Simulation summary

When a neutral interstitial C atom in trigonal intermetallic Sc₃CoAl₃Sn₂ [P31m, #157] (supercell of 27 atoms) is calculated with AM05, the mean density of states in a window of roughly ±0.4 eV centred on EF is 0.461 states/eV per atom.